DFT results

Formula, Symmetry, Case, Method, Result
YCr, Pbcm, -, r2SCAN, volume 23.5 Å³/atom
Sc2GeSb2S8, C2/m, (001) surface, r2SCAN+rVV10, ionization potential 5.29 eV
GeIr2O6, P2/c, -, r2SCAN, density 10.00 g/cm³; energy above competing phases 11 meV/atom; cohesive energy 5.14 eV/atom; states at Fermi level 0.33 per eV per atom
BiB₂Se₆, #14, -, r2SCAN+rVV10, density 5.71 g/cm³; energy above competing phases 13 meV/atom; cohesive energy 3.71 eV/atom
CuWNO6, P21/c, -, r2SCAN+rVV10, volume 11.3 Å³/atom
HfSe, #194, start: HSE06, G₀W₀@HSE06 with spin-orbit coupling, margin of the class by G0W0 0.45 eV; inversion energy by G0W0 (negative if inverted) -0.47 eV; lasting inversion energy by G0W0 0.00 eV
Ag2OF, P21/c, -, r2SCAN, formation energy -0.64 eV/atom
In₂Al, #127, -, r2SCAN, formation energy 0.09 eV/atom